formula  space group  theory  remark  density of states N(E) averaged over approximately EF ± 0.2 eV [states/eV per atom]  spin polarization near EF [%]  largest atomic spin magnetic moment [μB]
TiFeNiAl  F-43m  HSE06  doubtful  0.199  99.60  1.505